{"compound": "Ga₃PAsSb", "space_group": "#156", "method": "r²SCAN", "volume per atom [Å³ per atom]": 23.9}
{"compound": "InAlPSb", "space_group": "#25", "method": "HSE06", "lowest Γ-point phonon frequency excluding acoustic modes (imaginary reported as negative) [cm-1]": 37.41}
{"compound": "VNiIrPt", "space_group": "Pmmm", "method": "PBEsol", "volume per atom [Å³ per atom]": 13.0}
{"compound": "MgW4AlC2", "space_group": "P-6m2", "method": "vdW-DF-C09", "volume per atom [Å³ per atom]": 13.6}